DFT results

Task: estimate the r2SCAN result for AgY₆Mg [#187].
Answer: V/N 29.0 Å³/atom

Q: What does LDA give for Ge₂SSe [#1]?
A: The V/N is 20.5 Å³/atom.